According to r²SCAN+rVV10, the reaction O-H* + MoO2Br2 → O-MoO2Br* + HBr on amorphous WO3 with 4.1 × 10¹⁴ OH/cm² (model of W native oxide) (1.46 nm² surface unit cell) (remark: not checked against measurements; one patch of a glass that a learned potential made) has a reaction energy (from the separated reactants to the adsorbed products) of -0.37 eV, a reaction energy (from the separated reactants to the separated products) of -0.09 eV and a desorption energy of the gaseous product of 0.28 eV.

At the PBE0-D3(BJ) on r²SCAN+rVV10 geometries level, the reaction Si-O + H2O → Si-OH + H-O of one molecule with one Si-O bond in amorphous SiO2 (low density) (single reaction site picked for a low TS: breaking bond 1.63 Å, first shell of attacked Si 4 O, first shell of leaving O 2 Si, angle at leaving atom 125°) (remark: the same calculation in r2SCAN+rVV10 missed its lab check on reaction energies; the glass is a bond-switching model) shows a reaction energy (from the free gas and the empty glass, negative if favourable) of -0.22 eV.

According to r²SCAN on HSE06 geometries, a Si_Sn center in rutile SnO2 (space group P4_2/mnm) (charge +1, spin 1/2, about C2v symmetry, nucleus: O with 1 Si at 1.82 Å and 2 Sn at 2.12 to 2.14 Å, 2.64 Å from the atom with the most spin, mean of 4 alike) has a quadrupole coupling eQVzz/h of ¹⁷O of 5.52 MHz and a net spin on the atom (in its Voronoi cell) of 0.046 electrons.

According to r²SCAN+rVV10, a 5-atom Cu cluster on the bare, p(2×2)-reconstructed Si(100) surface with buckled dimers (most stable of the structures adsorbed flat) has a shortest Cu-Cu distance within the cluster of 2.38 Å, a shortest distance to a surface Si atom of 2.28 Å, a net Hirshfeld spin moment on the cluster of 0.0 μB and an adhesion energy against the free cluster frozen in this shape (positive if bound) of 10.47 eV.